Within DFT-PBEsol, a germanium-on-aluminum substitution in Ti₂Rh₂CoCuAl₂ (space group #115) (1/8 substitution) is found to have a unit cell dimension a of 4.222 Å, a unit-cell parameter c of 5.990 Å, an average nearest-neighbor distance at the 8-coordinate dopant site of 2.598 Å and a relative change in volume per atom of 0.068 %.

Within DFT (r2SCAN), Cu₂NiSnO₄ (space group #10) is found to have a unit cell dimension a of 5.331 Å, a lattice constant b of 3.157 Å and a unit-cell parameter c of 6.044 Å.